Calculated properties

Within r²SCAN molecular dynamics, the recoil ejection of Cl from the surface of initially bare amorphous InGaZnO4, then modified (added HCl: 6.0 per nm²) (kick along the outward normal to the Cl atom, which has 1 Cl-Zn bond to the surface and lies 0.59 Å below the highest atom, 1.16 nm² cell at 0 K, one trajectory after a recoil of 5.093 eV) (remark: a learned potential made the glass) is found to have a magnetization integrated over the atomic spheres of the Cl at 101.8 fs of 0.36 Bohr magnetons.